DFT results

(001) Pd2NiTe4 surface (C2/m, #12), 11.6-Å-thick slab by r2SCAN → average DOS within approximately ±0.2 eV of the Fermi level 0.634 states/eV per atom